crystal, symmetry, theory, remark, formation enthalpy [eV per atom]
Ga2AlAs3, I-4m2, PW91, doubtful: it includes the strain energy of another functional's geometry, -0.40